Compound, Symmetry, Case, Functional, Remark, Result
"ZrCl4 adsorbed on bare tetragonal W2N(001), of the β-Mo2N type", -, "coverage 0.68 per nm², intact", vdW-DF2, "the surface is metastable, as it has a lower form", shortest bond from adsorbate Zr to surface W 3.02 Å
N(CH3)3 adlayer on the Al/Ru-terminated RuAl(110) surface, -, 1.01 nm² of surface per periodic cell, rev-vdW-DF2, not checked against measurements, mean adsorption energy per adsorbate (negative if bound) (1.0 per nm²) -1.11 eV; mean adsorption energy per adsorbate (negative if bound) (2.0 per nm²) -1.05 eV
TiN(001)/a-ZrO2/TiN(001) (+5.2 O/nm²), -, "O vacancy (3.9 Å into the amorphous ZrO2 from the electrode's outer plane; nearest its centre are O at 0.6 Å, Zr at 1.9 Å and Zr at 2.1 Å) in a stack", PBEsol on r2SCAN geometries, atoms' shifts narrowly missed their lab check; one small model of the interface; includes a wider rearrangement of the stack; atoms move off their sites; the defect has rebonded away from its first site, initial-state O 1s binding-energy shift caused by the defect (one atom 3.5 Å from the defect's centre) -0.18 eV; initial-state Zr 3d binding-energy shift caused by the defect (one atom 3.5 Å from the defect's centre) 0.18 eV; initial-state Zr 3d binding-energy shift caused by the defect (one atom 3.6 Å from the defect's centre) -0.32 eV; initial-state O 1s binding-energy shift caused by the defect (one atom 3.6 Å from the defect's centre) 0.29 eV
clean MgO(100) slab, -, "surface Mg atom (bonded to 5 O, and to F of the adsorbate; 2.2 Å below the adsorbate-free surface's top heavy atom; one of 2 alike) beside reacted hexafluorobutadiene (split into C4F5 (on Mg and O) and F (on Mg)), adsorbed at an areal density of 0.71/nm²", r2SCAN ΔSCF on r2SCAN+rVV10 geometries, "its lab check passed, but had no case like this; its calibration, in a metal, may not carry over; other products may be lower", "core-level Mg 2p3/2 binding energy (from the vacuum level of the adsorbate-free surface, calibrated to one measured line) 53.54 eV"
hydrolysis of the Ge-H bond of GeH2(SiH3)-H (a cluster model of SiGe) by water assisted by NH3 in aqueous solution, -, "direct mechanism with no adduct intermediate, 3 additional explicit waters, etchant concentration 1 mol/L", r2SCAN-D4/SMD//B3LYP-D4, this method missed its lab check, "Gibbs energy of the reactant complex relative to the separated reactants (25 °C) 30.6 kJ/mol; Gibbs energy of the transition state relative to the separated reactants (Ge-O forms, Ge-H breaks and 2 H transfers, 25 °C) 128.4 kJ/mol; Gibbs energy of the product complex relative to the separated reactants (25 °C) 23.5 kJ/mol"
non-crystalline Ga-Zn oxide of metal composition Ga:Zn = 1:1, -, "O atom (neighbours Ga at 1.83 Å (which has 4 O), Ga at 1.90 Å (4 O), Ga at 1.93 Å (5 O)), sample 7, generated by quenching, no defect introduced, smeared by 1 eV, energy axis anchored to the peak position measured for ZnO", r2SCAN with a full core hole, such values missed their lab check; a learned potential made the glass, onset of the O K-edge absorption (where the cross-section reaches 0.25 Mb) 533.00 eV; centroid of the O K-edge absorption (over 528 to 548 eV) 538.70 eV; peak energy of the O K-edge absorption (1st of 3 peaks) 534.5 eV; peak energy of the O K-edge absorption (2nd of 3 peaks) 536.5 eV; peak energy of the O K-edge absorption (3rd of 3 peaks) 539.2 eV
B2 Ta1, No. 191, Ag atom occupying a Ta lattice site, optB86b-vdW on r2SCAN geometries, not checked against measurements, solution energy (against bulk Ag and bulk Ta) 3.90 eV
As2Se3, C2/m, interstitial Au, DD-RSH-CAM, -, "distance from the Au atom to its nearest neighbour, Se (charge +1) 2.43 Å; distance from the Au atom to its nearest neighbour, Se (charge -1) 2.47 Å"
"silicon nitride cluster Si(OH)2F-NHSiH3, first transition state of aqueous Si-N bond cleavage by OH⁻ with N(CH3)4⁺", -, "3 further explicit waters, etchant at 1 mol/L, its parts already together, associative path; at this point: Si-O forms and 2 H transfers", B3LYP-D4/C-PCM, -, Si-N distance (bond to the leaving group) 1.721 Å; magnitude of the imaginary frequency 142 cm-1; Si-O distance (forming bond) 2.229 Å; angle between the forming bond and the bond to the leaving group 81 degrees
amorphous HfOF2, -, "ligand transfer F* + AlCl(CH3)2 → Cl* + AlF(CH3)2, which hands Cl to a top Hf atom (originally bonded to 6 F), simulation cell with a 1.39 nm² cross-section parallel to the surface", RPBE//r2SCAN+rVV10, r2SCAN+rVV10 missed its lab check on barriers; a lower path may exist; one site of one small amorphous model; the barrier may be largely the molecule's release from another site, "activation barrier (from the adsorbed state) 0.73 eV; transition-state energy (relative to the separated reactants) 0.28 eV; reverse barrier (from the adsorbed products) 0.79 eV; overall barrier (largest rise from any state to a later one, desorption included) 0.73 eV"
monoclinic HfO2, P21/c, "Ca on Hf's site next to interstitial Cu, charge 0, spin 1/2, about C1 symmetry, nucleus: Hf with 7 O at 2.00 to 2.27 Å, 3.74 Å from the atom with the most spin", r2SCAN on HSE06 geometries, hardly checked against measurements for such a metal; the isotropic part lacks core polarization, isotropic ¹⁷⁷Hf hyperfine coupling a 4.16 MHz; axial ¹⁷⁷Hf hyperfine coupling b (A∥ = a + 2b) 0.88 MHz
CuBr(110), -, "reaction Cu* + TMEDA(g) → Cu(TMEDA)* (TMEDA = tetramethylethylenediamine) at a top Cu atom (originally bonded to 3 Br), 1.78 nm² cell", HSE06-D3(BJ)//r2SCAN+rVV10, "not checked against measurements; the whole slab distorted, so it may not be the real surface", reaction energy of the ligand's uptake -1.22 eV
amorphous In-Zn oxide (In:Zn = 5:1), -, "18 non-hydroxyl O atoms (those within 4 Å of the defect) at an O vacancy holding two H (charge +2; as one H on metal and a hydroxyl; the missing O was bonded to 2 In and 1 Zn; nearest metals Zn at 1.9 Å, In at 2.3 Å, In at 2.5 Å, Zn at 2.7 Å and In at 3.4 Å)", r²SCAN, "not checked against measurements; a learned potential made the glass; without the cell's charged background, about 0.2 eV higher per unit of positive charge", mean initial-state O 1s binding-energy shift (relative to the same atoms without the defect) 0.07 eV
Al1 N1, -, "Y atom occupying an Al lattice site adjacent to an Al vacancy defect, charge 0, spin 3/2, about Cs symmetry, nucleus: Y with 5 N at 2.15 to 2.61 Å, part of the defect, 4.28 Å from the atom with the most spin", DD-PBE0 on HSE06 geometries, the isotropic part lacks core polarization, isotropic ⁸⁹Y hyperfine coupling a 1.93 MHz; axial ⁸⁹Y hyperfine coupling b (A∥ = a + 2b) -0.58 MHz
the gas-phase dissociative ionization e⁻ + Pt(OH)(hfac) → Pt(hfac)⁺ + OH + 2 e⁻, -, hfac: hexafluoroacetylacetonato, ωB97M-V//ωB97X-D3(BJ), not checked against measurements, thermochemical threshold energy at 0 K 11.59 eV
S solute at the CSL-matched Cu(111)‖W(110) interface, -, "solute on the most compressed Cu site, 1 solute per 1.11 nm², 10:8 surface-cell match, 5.3° rotation, W strained -0.3% and -2.3%", r²SCAN, "not checked against measurements; an idealized interface, with no sites tried inside the W", segregation energy from a substitutional site in bulk Cu (negative if bound) -0.08 eV
surface step MoBr2* + H* ⟶ MoBr* + HBr* on Mo5Si3(110) terminated by Si, -, -, RPBE//rev-vdW-DF2, this method puts whole depositions too far uphill, reaction energy (each species adsorbed separately) 2.20 eV
reaction Ti(cyclo[CCHCHCHCHCH])(C6H6)* → Ti(C6H6)* + cyclo[CCHCHCHCHCH]* on Si/Ti-terminated C54-TiSi2(131) (axes a < b < c), -, -, optB88-vdW//rev-vdW-DF2, this method puts whole depositions too far uphill, reaction energy (each species adsorbed separately) -0.24 eV
NH2O⁻ attack on a SiH(GeH3)2-GeH3 cluster representing SiGe with Si–Ge bond rupture in aqueous medium, -, "3 extra explicit H2O, [etchant] = 1 M, associative pathway", LC-ωPBE-D3(BJ)/SMD//B3LYP-D4, "this method missed its lab check; no saddle was found, so a constrained structure stands in for it", "Gibbs energy of the first transition state relative to the separated reactants (Si-O forms, 25 °C) 34.3 kJ/mol; Gibbs energy of the second transition state relative to the separated reactants (Si-Ge breaks, 25 °C) 57.4 kJ/mol"
amorphous indium gallium zinc oxide with an atomic ratio of In:Ga:Zn = 3:1:1, -, "O atom (neighbours In at 2.02 Å (which has 5 O), In at 2.07 Å (5 O), In at 2.31 Å (5 O); 2.58 Å from the defect) at interstitial H (charge -1; as H on metal; nearest metals Zn at 1.6 Å, In at 2.3 Å, In at 2.6 Å, Zn at 3.7 Å and Ga at 3.7 Å)", r²SCAN, such values missed their lab check; a learned potential made the glass; usually not the lowest form at this charge; includes a lasting rearrangement of the glass, quadrupole coupling C_Q of ¹⁷O 4.79 MHz; field-gradient asymmetry η 0.60
Si2H6* → SiH3SiH2* + H* on Ru(10-15) with 2.4 Me-amd per nm², -, "1.69 nm² cell, Me-amd: N,N'-dimethylacetamidinate", harmonic transition-state theory on RPBE//rev-vdW-DF2, any barrier to entering the layer is left out, "log10 of the reaction probability per collision from the gas (300 °C, if the layer doesn't block it) 0.0"
amorphous Zr2Al2O7, -, "one N2 molecule, at one cell's lowest site, centred 2.51 Å from the nearest atom of the undisturbed glass, closest contact N to Al 2.16 Å", r2SCAN on r2SCAN+rVV10 geometries, "not checked against measurements; a learned potential made the glass; for the intact gas, which may also react with the glass", "solution energy (from the free gas, negative if bound) 1.25 eV"
rutile TiO2, No. 136, "Cr atom occupying a Ti lattice site, total spin moment of 2 μB in the 0 charge state and 3 μB in the -1 charge state", DD-r2SCAN, "depends on the cell's size; the host also self-traps holes; from an extrapolated curve; such barriers missed their lab check, and real ones can be far lower", classical capture barrier from the configuration-coordinate curves (hole capture at charge -1) 0.01 eV
water-mediated scission of the Si–O bond in the silicon model cluster SiH2(SiH3)–OH in the aqueous phase, -, "direct mechanism in pure water, no adduct, 3 extra explicit H2O, alternative to the lowest-energy path found", PBE0-D3(BJ)/SMD//B3LYP-D4, this method missed its lab check, Gibbs energy barrier at 25 °C (largest rise from the reactants or any minimum reached first) 85.1 kJ/mol
PF3-precovered Rh(111) (3.0 PF3 per nm²) with adsorbed CH2CH2OH, -, 1.01 nm² of surface per periodic cell, rev-vdW-DF2, -, shortest bond from adsorbate C to surface Rh 2.10 Å; shortest bond from adsorbate O to surface Rh 2.22 Å; longest C-H bond length within the adsorbate 1.11 Å; C-C bond length within the adsorbate 1.51 Å; C-O bond length within the adsorbate 1.46 Å; O-H bond length within the adsorbate 0.98 Å
diamond-cubic Ge, Fd-3m, "P on Ge's site next to interstitial O, at the measured lattice, charge +1, Cs symmetry, local vibrational mode: the 3rd highest of 4", PBEsol, -, "harmonic wavenumber (64-site cell, one k-point) 370 cm-1"
non-crystalline In-Ga oxide of metal composition In:Ga = 1:1, -, "O atom (bonded to 3 In; 3.35 Å from the defect) at interstitial H (charge +1; as a hydroxyl; nearest metals In at 2.6 Å, In at 2.6 Å, In at 3.0 Å, In at 3.4 Å and In at 3.4 Å)", r²SCAN, "not checked against measurements; a learned potential made the glass; without the cell's charged background, about 0.2 eV higher per unit of positive charge; with the core hole its sign may differ", initial-state O 1s binding-energy shift (relative to its element's mean in the defect-free film) -0.07 eV; initial-state O 1s binding-energy shift (relative to the same atom without the defect) 0.40 eV
CCCHCHCO adsorbed on Ir(100), -, -, r2SCAN+rVV10//rev-vdW-DF2, the same calculation in rev-vdW-DF2 missed its lab check, "formation energy (against CH4(g), H2O(g) and H2(g)) 5.53 eV"
bare alpha-Al2O3 (0001), -, "Cl atom (bonded to Sn, and to Al of the surface) of intact adsorbed SnCl4, adsorbed at an areal density of 0.73/nm²", PBEsol ΔSCF on r2SCAN+rVV10 geometries, "not checked against measurements; partly dissociated, with a bond stretched by over 18%; at best metastable, as a reacted form is lower", core-level Cl 2p3/2 binding-energy shift (relative to Cl bonded to Sn in gaseous SnCl4) -1.98 eV
hydrolytic cleavage of the silicon–oxygen bond of the SiO2 model compound Si(OH)2F-OSi(OH)3 by H2O in an aqueous medium, -, "no additional explicit waters, 1 M etchant, associative pathway", DLPNO-CCSD(T)/CBS//B3LYP-D4 plus ωB97M-V/SMD solvation, this method missed its lab check, "Gibbs energy barrier at 25 °C (largest rise from the reactants or any minimum reached first) 135.1 kJ/mol; log10 of the Eyring rate per bond in s⁻¹ (25 °C, in pure water) -10.9"
non-crystalline In-Ga oxide of metal composition In:Ga = 1:2, -, "O atom (neighbours Ga at 1.91 Å (which has 4 O), Ga at 1.92 Å (4 O), In at 2.26 Å (5 O); 1.64 Å from the defect) at an O vacancy (charge +2; the missing O was bonded to 3 Ga; nearest metals Ga at 1.9 Å, Ga at 2.1 Å, Ga at 2.4 Å, Ga at 3.1 Å and In at 3.3 Å)", HSE06 on r2SCAN geometries, "such values missed their lab check; a learned potential made the glass; the sign means little, as η is near 1", quadrupole coupling C_Q of ¹⁷O 4.96 MHz; field-gradient asymmetry η 0.89
reaction MoI* → Mo* + I* on Mo/Si-terminated tetragonal MoSi2(110), -, -, rev-vdW-DF2, -, Mo-I distance in the transition state (breaking bond) 3.88 Å; magnitude of the transition state's imaginary frequency (rigid slab) 34 cm-1; net Bader charge on the adsorbate in the transition state -0.39 e; zero-point correction to the forward barrier -0.01 eV